Calculated properties

[GGA-PBE] Co1 Hf1, thin (110)-oriented layer, roughly 9 angstroms thick: density of states within about 0.2 eV of the Fermi level = 0.690 states/eV per atom